When Ba2ZnAsBi (space group Cmc2_1, no. 36) is calculated with MACE-MPA-0 (machine-learned potential), the incompressibility is 25 GPa.
We ran r2SCAN+rVV10 on HfNbSe3Te (space group P3m1, no. 156) and found that its incompressibility is 36 GPa.
When CuInSnSe4 (space group Imma) is calculated with PET-OMat-S (machine-learned potential), the incompressibility is 56 GPa.
When RuCo2AlC (space group P4/mmm, no. 123) is calculated with GGA-PBEsol, the incompressibility is 258 GPa.
When CaBeAsH (space group P3m1, no. 156) is calculated with HSE, the incompressibility is 67 GPa.
We ran r²SCAN on MgSnBr6 (space group P312, no. 149) and found that its incompressibility is 31 GPa.
We ran r²SCAN on NaHTe (space group P21/m) and found that its incompressibility is 16 GPa.
When Mn23B6 (space group Fm-3m) (at 1.5 GPa) is calculated with SevenNet-l3i5 (machine-learned potential), the incompressibility is 266 GPa.
When BaNbAs2 (space group R-3m, no. 166) is calculated with GGA-PBEsol, the incompressibility is 79 GPa.
When TaNb2MoC4 (space group P-1, no. 2) (P-1 atomic arrangement) is calculated with GGA-PBEsol, the incompressibility is 328 GPa.
When CoAu7 (space group Fm-3m, no. 225) is calculated with r²SCAN (remark: not the ground state), the incompressibility is 153 GPa.
We ran PET-MAD-S 1.6 (machine-learned potential) on TlGaTe2 (space group I4/mcm, no. 140) and found that its incompressibility is 24 GPa.
When PtAuSb2 (space group P-3m1, no. 164) is calculated with LDA, the incompressibility is 117 GPa.
We ran GGA-PBEsol on MnAgCuAl (space group F-43m, no. 216) and found that its incompressibility is 127 GPa.
We ran PET-OMat-S (machine-learned potential) on RhCu11 (space group C2/m, no. 12) and found that its incompressibility is 149 GPa.
We ran GGA-PBEsol on Hg3STe2 (space group P3m1, no. 156) (with the lattice vectors of Cd3STe2) and found that its incompressibility is 49 GPa.
When Cd3BeS3Se (space group P4/mmm) is calculated with PET-MAD-S 1.6 (machine-learned potential), the incompressibility is 82 GPa.
When Pt4NiAl2Ru3 (space group Amm2, no. 38) is calculated with GGA-PBEsol, the incompressibility is 257 GPa.
We ran LDA on Ca4AsSe2Cl (space group I4/mmm) and found that its incompressibility is 53 GPa.
When Sc6MoO12 (space group R-3, no. 148) is calculated with PET-OMat-S (machine-learned potential), the incompressibility is 160 GPa.
When Rb6H4ClF (space group C2/m, no. 12) is calculated with GGA-PBEsol, the incompressibility is 14 GPa.
We ran PET-OMat-S (machine-learned potential) on AgCu8 (space group C2/m) and found that its incompressibility is 133 GPa.
We ran GGA-PBEsol on Rb2AsGeH (space group P21/m) (on the lattice of Rb2AsSnH) and found that its incompressibility is 12 GPa.
We ran SevenNet-0 (machine-learned potential) on CaGdSeS (space group P4mm) (remark: not the ground state) and found that its incompressibility is 61 GPa.
We ran PET-OMat-S (machine-learned potential) on Ba2PbBi2 (space group Cmc21) and found that its incompressibility is 19 GPa.
We ran MACE-MPA-0 (machine-learned potential) on Fe2Rh2Pd3 (space group R3m, no. 160) and found that its incompressibility is 176 GPa.
When SrSiVSbO8 (space group P3, no. 143) is calculated with PET-OMat-S (machine-learned potential), the incompressibility is 45 GPa.
When wakefieldite (YVO4) is calculated with GGA-PBEsol, the incompressibility is 138 GPa. Experimentally, YVO4 (I41/amd) has a bulk modulus of 138 GPa.
When Cu2ZnIn2Se5 (space group Cm) is calculated with r²SCAN, the incompressibility is 62 GPa.
When CrRh4CuAl2 (space group P4/mmm) is calculated with SevenNet-l3i5 (machine-learned potential), the incompressibility is 214 GPa.
When NaGeBiTe3 (space group P3m1, no. 156) is calculated with PET-OMat-S (machine-learned potential), the incompressibility is 31 GPa.
When CrCo2Ni9 (space group P4/mmm) is calculated with GGA-PBEsol, the incompressibility is 230 GPa.